First-principles data

r2SCAN run on ordered PbS0.2Te0.8 (No. 166) (remark: doubtful) finished: conduction-band effective mass = 0.15 m_0
PBEsol run on ReRb3H6 (No. 225), on the lattice of Cs3ReH6 finished: magnetization M = 0.20 μB/atom
PBEsol run on NiLiRb2F6 (No. 225), spins ferromagnetic finished: E_form = -2.41 eV atom⁻¹
HSE06+D3 run on Ne (Fm-3m) finished: conduction-band effective mass = 0.77 m_0; vs experimental value: Ne (solid, Fm-3m): electron mass 0.5 m_e (from Wannier series of Xe impurity, impurity exciton spectra)
PBEsol run on Hg3Zn3Se5Te (P3m1) finished: lowest Γ-point phonon frequency excluding acoustic modes (imaginary reported as negative) = 18.24 cm-1
mBJ run on CdBaO2 (No. 129) finished: strong-absorption onset (α = 10 μm⁻¹) = 3.864 eV, R at 589 nm = 11.03 %, real refractive index (589 nm) = 1.994, k (589 nm) = 0.000, real refractive index (193 nm) = 2.321, k (193 nm) = 0.915
r2SCAN run on Cu8CoTi7 (No. 25), -1.5% uniaxial strain along [001] finished: lattice parameter along the a axis = 3.117 Å, cell length b = 12.26 Å, c-axis lattice parameter = 5.733 Å, mass density = 6.839 g cm⁻³, average nearest-neighbor distance = 2.529 Å, d_min(Co–first shell) = 2.446 Å
GFN1-xTB (tight binding) run on Al5NPAs3 (Imm2) finished: polycrystalline shear modulus in the Voigt-Reuss-Hill approximation = 28.91 GPa, Young's modulus (Voigt–Reuss–Hill average) = 76.42 GPa, isotropic Poisson ratio (VRH) = 0.322, Vickers hardness HV from an empirical formula = 4.365 GPa, aggregate compressional wave velocity VP = 5.609 km s⁻¹, aggregate shear-wave velocity VS = 2.876 km s⁻¹
HSE06 run on ScHOSe (P21/m), on the lattice of LuHOSe finished: computed E_gap = 2.47 eV
PBEsol run on PbSnPd4Sc4 (No. 128) finished: computed E_gap = 0.00 eV
PET-MAD-S 1.6 (machine-learned potential) run on Ga4Ca3Si2 (No. 12), +2% uniaxial strain along [100], other dimensions held finished: E_strain = 2.318 meV atom⁻¹, stress along the uniaxial loading direction (positive for tension) = 1.648 GPa
PBEsol run on CoTiGe (No. 189) finished: lattice parameter along the a axis = 6.087 Å, c-axis lattice parameter = 3.719 Å, mass density = 7.491 g cm⁻³, average nearest-neighbor distance = 2.438 Å, d_min(Co–any atom) = 2.359 Å; vs experimental value: a = 6.222, c = 3.727 Å (Fe2P type, hexagonal, X-ray diffraction)
HSE06+D3(BJ) run on 1T-Lu2CCl2 (No. 164) finished: computed E_gap = 1.62 eV
MS-B86bl run on MoTiAs (No. 189) finished: density of electronic states g(E) within roughly 0.2 eV on either side of the Fermi level = 0.380 states/eV per atom
r2SCAN run on RhIr2Fe (No. 119) finished: density of electronic states g(E) within roughly 0.2 eV on either side of the Fermi level = 0.704 states/eV per atom, average vF = 3.998 10⁵ m/s, spin polarization near the Fermi level = 6.51 %, maximum atom-resolved spin moment = 3.260 Bohr magnetons
PBEsol run on GaAu2Mn (No. 225) finished: magnetization M = 0.97 μB/atom
TM run on Pt3Ta (No. 221), +2% biaxial strain in the (110) plane finished: density of electronic states g(E) within roughly 0.2 eV on either side of the Fermi level = 1.226 states/eV per atom, average vF = 2.504 10⁵ m/s, E_strain = 15.04 meV atom⁻¹, mean in-plane stress σ∥ (positive = tensile) = 7.977 GPa
N12 run on Ni6PtFe5 (No. 65) finished: magnetization M = 1.41 μB/atom
vdW-DF-C09 run on Pd2Ge (No. 194) finished: density of electronic states g(E) within roughly 0.2 eV on either side of the Fermi level = 0.541 states/eV per atom
HSE06 run on Ga2IrBa (No. 194) finished: density of electronic states g(E) within roughly 0.2 eV on either side of the Fermi level = 0.533 states/eV per atom
r2SCAN+D3(BJ) run on Sb3Se4 (No. 166) finished: atomic volume = 27.0 Å³ per atom
r2SCAN run on Al4CuPtEu2 (No. 38) finished: density of electronic states g(E) within roughly 0.2 eV on either side of the Fermi level = 1.148 states/eV per atom, spin polarization near the Fermi level = 61.98 %, polycrystalline shear modulus in the Voigt-Reuss-Hill approximation = 40.62 GPa, Young's modulus (Voigt–Reuss–Hill average) = 100.1 GPa, maximum atom-resolved spin moment = 6.854 Bohr magnetons, isotropic Poisson ratio (VRH) = 0.232
r2SCAN+SOC run on HfZr4Zn5 (P4/mmm), -0.8% uniaxial strain along [100] finished: density of electronic states g(E) within roughly 0.2 eV on either side of the Fermi level = 0.249 states/eV per atom
PBEsol+DMFT run on PtCo2PdNi4 (Pmmm), +0.5% uniaxial strain along [100] finished: maximum PM-phase persistent d-shell moment = 1.519 Bohr magnetons, largest equal-time local magnetic moment of any d shell = 1.854 Bohr magnetons, quasiparticle mass enhancement = 3.228